- orthorhombic YGa [#63], +2% [100] uniaxial strain: r2SCAN density of states within about 0.2 eV of the Fermi level 0.725 states/eV per atom, mean Fermi velocity 3.135 10⁵ m/s, energy relative to the unstrained cell 2.805 meV/atom, uniaxial stress, positive in tension 1.833 GPa
- tetragonal Ca5Bi2O2 [#123], biaxial ε_∥ = +3.6%, (001) plane: HSE06 strain normal to the (001) plane -1.507 %
- FePt2 [I41/amd], spins ferromagnetic: HSE12s (remark: doubtful: the run may have ended in a false, metastable or unconverged electronic or spin state) density of states within about 0.4 eV of the Fermi level 0.374 states/eV per atom, spin polarisation near the Fermi level -9.77 %
- trigonal CaGeSeO6 [#149]: PBEsol volume 11.7 Å³ per atom
- tetragonal Au2Ag3 [#139]: EAM (force field) elastic Debye temperature 201.9 K
- monoclinic NbRu3O8 [#12], 5 GPa: LDA density of states within about 0.4 eV of the Fermi level 0.699 states/eV per atom
- PtCuPTe2 [Cmc21]: r2SCAN density of states within about 0.2 eV of the Fermi level 0.210 states/eV per atom, shear modulus (Hill average) 39.20 GPa, Young's modulus (Hill average) 103.7 GPa, Poisson's ratio (Hill average) 0.322, longitudinal speed of sound in a polycrystal 4.224 km/s, transverse speed of sound in a polycrystal 2.164 km/s
- monoclinic Y3Hg4Al2 [#12]: r2SCAN volume 23.0 Å³ per atom
- Co2P2O7 [C2/m], spins up-up-down: r2SCAN largest spin moment on one atom 2.709 μB, energy relative to the parallel start 330.3 meV per Co atom
- tetragonal Pt5SnSb [#123], 6 GPa: HSE06 density of states within about 0.2 eV of the Fermi level 0.288 states/eV per atom
- V3Zn [Pm-3m], on the lattice of V3Ag: LAK density of states within about 0.2 eV of the Fermi level 0.752 states/eV per atom, mean Fermi velocity 3.339 10⁵ m/s, spin polarisation near the Fermi level -13.54 %, largest spin moment on one atom 0.605 μB
- tetragonal RhCo3Ni2Ga6 [#139], biaxial ε_∥ = +1.5%, (110) plane: SevenNet-0 (machine-learned potential) energy relative to the unstrained cell 1.483 meV/atom, mean in-plane stress, positive in tension 1.288 GPa
- Pb3HgSe4 [P4/mmm]: r2SCAN energy of formation -0.51 eV per atom
- Rh5Fe [P4/mmm], at 5 GPa: PBEsol (remark: not the ground state) volume 12.9 Å³ per atom
- orthorhombic Nb2Ru5Al [#47]: PET-OMat-S (machine-learned potential) lowest optical phonon at the zone centre (negative if imaginary) 114.2 cm⁻¹
- KCdCrBr6 [P312]: PBEsol+DMFT largest lasting moment of a d shell in the paramagnet 3.163 μB, largest instantaneous moment of a d shell 3.332 μB